Formula  Space group  Theory  Result
ordered W₀.₅Mo₀.₅Se₀.₅S₁.₅  P3m1  r²SCAN+rVV10 shifted to the HSE06 gap  refractive index at long wavelengths 3.45; electronic permittivity 11.9; refractive index at 589 nm 4.40; birefringence at long wavelengths 0.754; birefringence at 589 nm 1.717; onset of direct absorption at 1 per μm 1.99 eV
RbK₂TlBr₄  P2/m  r²SCAN+rVV10 shifted to the HSE06 gap  refractive index at long wavelengths 1.75; electronic permittivity 3.07; refractive index at 589 nm 1.79; birefringence at long wavelengths 0.009; birefringence at 589 nm 0.010; Abbe number 25
K₃MnN₃  C2/m  r²SCAN shifted to the HSE06 gap  refractive index at long wavelengths 2.19; electronic permittivity 4.81; refractive index at 589 nm 2.40; birefringence at long wavelengths 0.556; birefringence at 589 nm 0.846; onset of direct absorption at 1 per μm 2.55 eV
RbCuCoCl₄  P2₁/m  r²SCAN+U+rVV10 shifted to the HSE06 gap  refractive index at long wavelengths 1.75; electronic permittivity 3.08; refractive index at 589 nm 1.79; birefringence at long wavelengths 0.110; birefringence at 589 nm 0.144; Abbe number 23
Cs₂LiNp₃S₈  P1  r²SCAN+rVV10 shifted to the HSE06 gap  refractive index at long wavelengths 2.34; electronic permittivity 5.49; refractive index at 589 nm 2.33; birefringence at long wavelengths 0.413; birefringence at 589 nm 0.748; onset of direct absorption at 1 per μm 1.52 eV
Rb2Ti6O13  C2/m  r²SCAN shifted to the HSE06 gap  refractive index at long wavelengths 2.11; electronic permittivity 4.45; refractive index at 589 nm 2.18; birefringence at long wavelengths 0.098; birefringence at 589 nm 0.109; Abbe number 23
CuMnInTe₃  Cm  r²SCAN+rVV10 shifted to the HSE06 gap  refractive index at long wavelengths 2.97; electronic permittivity 8.83; refractive index at 589 nm 3.57; birefringence at long wavelengths 0.099; birefringence at 589 nm 0.482; onset of direct absorption at 1 per μm 1.64 eV
Tl₄Mg₃SnF₁₂  Im-3m  r²SCAN shifted to the HSE06 gap  refractive index at long wavelengths 1.82; electronic permittivity 3.32; refractive index at 589 nm 1.87; Abbe number 24; onset of direct absorption at 1 per μm 4.44 eV; calculated onset above band gap 0.14 eV